According to HSEsol, the (100) surface of LiRuO3 (Pnma) (10.3 Å film) has a vacuum work function of 5.33 eV. According to PBEsol, the neutral Cu vacancy (site 6 of 7) in ZnCu14Mn (Amm2) (48-atom supercell, elemental reference states) has a formation enthalpy of 1.34 eV.